Computed values

Crystal & Space group & Case & Functional & Result \\
\hline
HfTiFe3As2 & R3m & 1 + 1 superlattice & DFT (PBEsol) & formation energy -0.60 eV/atom \\
K$_2$Na$_2$PoTe & P4/nmm, No. 129 & 2:2 superlattice & DFT (PBEsol) & elastic constant C33 28.12 GPa; elastic constant C44 8.61 GPa; median energy of the optical transitions 4.319 eV; Poisson's ratio (Hill average) 0.270; longitudinal speed of sound in a polycrystal 2.853 km/s; transverse speed of sound in a polycrystal 1.601 km/s \\
Mn2SSe2 & - & sheet & HSE12s & computed band gap 0.00 eV \\
K$_2$FeRuO$_6$ & Fm$\bar{3}$m, No. 225 & 1:1 superlattice & vdW-DF-C09 & magnetic moment 0.33 μB/atom \\
VZnAlGa & I$\bar{4}$m2, No. 119 & 1:1 superlattice & MS-PBEl & density of states within about 0.4 eV of the Fermi level 0.560 states/eV per atom \\
Co$_2$Al$_2$SiGe & P4/nmm, No. 129 & 2:2 superlattice & PET-OMat-S (machine-learned potential) & bulk modulus 135 GPa \\
Ba$_2$Mg$_4$CoPt & C2/m, No. 12 & 2:2 superlattice & DFT (PBEsol) & formation energy -0.20 eV/atom \\
NaScS$_2$ & P3m1, No. 156 & - & DFT (PBEsol) & volume 19.8 Å³/atom \\
Nb$_2$NiPt & P2/m, No. 10 & 4:4 superlattice & DFT (PBEsol) & volume 14.9 Å³/atom \\
AgAuIn$_4$ & P4/mbm, No. 127 & 2:2 superlattice & r2SCAN meta-GGA & volume 22.3 Å³/atom \\
NaCuMnSe$_2$ & P3m1, No. 156 & - & HSE06 hybrid DFT & computed band gap 1.49 eV \\
IrRhGe$_2$ & Pmc2$_1$, No. 26 & 1:1 superlattice & HISS & density of states within about 0.4 eV of the Fermi level 0.359 states/eV per atom \\